{"compound": "low-density amorphous InGaZnO4 (4.75 g/cm³) with one O atom replaced by Cl", "system": "at an O site originally bonded to Ga at 1.88 Å, In at 2.10 Å, In at 2.22 Å, Zn at 2.48 Å, Fermi level at the conduction band minimum, against ½Cl2 and ½O2", "method": "DD-PBE0", "remark": "a learned potential made the glass; not checked against measurements; one site in one model; may include the glass's own relaxation; includes a lasting rearrangement of the glass", "formation energy of the defect in the -1 charge state [eV]": 1.43}
{"compound": "Ir(CH2CHCH2)(CO) adsorbed on IrAl(110) exposing both Al and Ir atoms", "method": "r2SCAN+rVV10//rev-vdW-DF2", "remark": "the same calculation in rev-vdW-DF2 missed its lab check", "formation energy ΔEf with respect to solid iridium and gaseous CH4, H2O and H2 [eV]": 3.98}
{"compound": "RuF adsorbed on Ru(0001) precovered with 3.9 C per nm²", "system": "1.02 nm² cell", "method": "r2SCAN+rVV10//rev-vdW-DF2", "remark": "the same calculation in rev-vdW-DF2 missed its lab check on clean surfaces; the search may have missed a lower arrangement of the layer", "ΔEf (vs. Ru(s), HF(g), H2(g)) [eV]": 0.43, "ΔΔE_ads vs. clean surface (positive = weaker binding) [eV]": 0.25}
{"compound": "CHF2 adsorbed on the Rh (111) facet", "method": "r2SCAN+rVV10//rev-vdW-DF2", "remark": "the same calculation in rev-vdW-DF2 missed its lab check; the slab's lower magnetic state isn't used", "formation energy E_f with respect to gaseous HF, CH4 and H2 [eV]": 1.72}
{"compound": "Zr(CH3NCH2)(N(CH3)2)2Cp adsorbed on Si-terminated ZrSi2(021) (axes c < a < b)", "method": "RPBE//rev-vdW-DF2", "remark": "the same calculation in rev-vdW-DF2 missed its lab check", "formation energy ΔEf with respect to solid zirconium and gaseous CH4, NH3 and H2 [eV]": 12.15}
{"compound": "Si-terminated hexagonal MoSi2(10-11) with adsorbed SiClF", "method": "rev-vdW-DF2", "remark": "this method missed its lab check; some starts fell apart, so it may be short-lived", "formation energy relative to HF(g), SiH4(g), HCl(g) and H2(g) [eV]": -2.92}
{"compound": "atomic Si adsorbed on Si-terminated C49-TiSi2(021) (axes a < c < b)", "method": "r2SCAN+rVV10//rev-vdW-DF2", "remark": "the same calculation in rev-vdW-DF2 missed its lab check", "E_f (vs. SiH4(g), H2(g)) [eV]": -0.20}
{"compound": "CH3C(CH3)NCHC on the Si-terminated (111) surface of CoSi2", "method": "RPBE//rev-vdW-DF2", "remark": "the same calculation in rev-vdW-DF2 missed its lab check", "formation energy E_f with respect to gaseous CH4, NH3 and H2 [eV]": 6.92}
{"compound": "F-doped amorphous In-Zn-O (one F_O, In:Zn = 1:2)", "system": "at an O site originally bonded to Zn at 1.93 Å, Zn at 2.07 Å, Zn at 2.07 Å, Zn at 2.15 Å, Zn at 2.16 Å, Fermi level at the conduction band minimum, against ½F2 and ½O2", "method": "HSE06 (relaxed in HSE06)", "remark": "a learned potential made the glass; not checked against measurements; one site in one model", "formation energy of the defect in the +1 charge state [eV]": -1.06}
{"compound": "IrF2 adsorbed on the Ir (111) facet", "method": "RPBE//rev-vdW-DF2", "remark": "the same calculation in rev-vdW-DF2 missed its lab check", "ΔEf (vs. Ir(s), HF(g), H2(g)) [eV]": 1.45}
{"compound": "SiF adsorbed on Ti5Si3(0001) exposing both Si and Ti atoms", "method": "RPBE//rev-vdW-DF2", "remark": "the same calculation in rev-vdW-DF2 missed its lab check; its magnetic state may differ from rev-vdW-DF2's; the program warned about an electronic state", "formation energy E_f with respect to gaseous HF, SiH4 and H2 [eV]": -1.31}
{"compound": "interstitial Cl in amorphous In-Ga-Zn oxide (In:Ga:Zn = 5:1:6)", "system": "at a site where it rests at charge -1 as a chloride ion, with Cl bonded to Zn at 2.32 Å, In at 2.52 Å, Zn at 2.60 Å, Zn at 2.79 Å, Fermi level at the conduction band minimum, against ½Cl2", "method": "DD-PBE0", "remark": "a learned potential made the glass; not checked against measurements; one site in one model", "formation energy of the defect in the -1 charge state [eV]": -0.95}
{"compound": "Al(acac) adsorbed on Co(0001)", "system": "acac: acetylacetonate", "method": "rev-vdW-DF2", "remark": "this method missed its lab check", "formation energy ΔEf with respect to solid aluminum and gaseous CH4, H2O and H2 [eV]": 2.40}
{"compound": "Ni(CH3CH(CH3)NCHCHNC(CH3)CH3)/Ni(111)", "method": "optB88-vdW//rev-vdW-DF2", "remark": "the same calculation in rev-vdW-DF2 missed its lab check", "formation energy ΔEf with respect to solid nickel and gaseous CH4, NH3 and H2 [eV]": 6.73}
{"compound": "O interstitial in an amorphous In-Ga mixed oxide (In:Ga = 2:1 by moles of metal)", "system": "at a site where it rests at charge 0 as a peroxide ion, with O bonded to Ga at 1.86 Å, In at 2.17 Å, and O bonded to In at 2.22 Å, In at 2.52 Å, Fermi level at the conduction band minimum, against ½O2", "method": "HSE06", "remark": "a learned potential made the glass; not checked against measurements, and a related check on crystals missed; a single hole may be bound too weakly; one site in one model; includes a lasting rearrangement of the glass; a lower form of another sort isn't counted", "formation energy of the defect in the -1 charge state [eV]": 0.65}
{"compound": "CH3C(CH2)CH2 adsorbed on the Cu (111) facet", "method": "rev-vdW-DF2", "remark": "this method missed its lab check", "E_f (vs. CH4(g), H2(g)) [eV]": 3.43}